Calculated properties

| formula | symmetry | system | functional | remark | total magnetic moment per atom [μ_B/atom] |
|---|---|---|---|---|---|
| BaSrCaFeS6 | F-43m | - | optB88-vdW+SOC | - | 0.3 |
| PdFeOTe | P4/nmm | -1% uniaxial strain along [110] | DFT-r2SCAN | doubtful: it relaxed to a cell whose proportions differ from the given one's by over 8% | 1.1 |
| WVS₂Te₂ | P3m1, no. 156 | - | HSE12 | - | 0.2 |
| TiAgCuSn | F-43m | on the lattice of TiRhCuSn | optB88-vdW | doubtful | 0.0 |
| TiAg$_{2}$ | Cmcm | - | PBEsol+SOC | not the ground state | 0.2 |
| Mn2InSn | P4/mmm | - | DFT-HSE06 | not the ground state | 2.2 |
| Fe$_{6}$Co$_{2}$NiPd$_{3}$ | C2/m | - | DFT-r2SCAN | doubtful: it relaxed to a cell whose proportions differ from the given one's by over 8% | 2.0 |
| VMoSSe3 | P3m1 | - | rVV10 | - | 0.2 |
| TiAlGe | P-62m | - | DFT-PBEsol | - | 0.1 |
| ZrNbVN$_{3}$ | P6$_{3}$22 | - | MS-B86bl | - | 0.1 |
| Mg$_{2}$NiN$_{2}$ | Fmmm | - | DFT-HSE06 | - | 0.0 |
| ZrMnPt | P4/nmm | - | MS1 | not the ground state | 1.5 |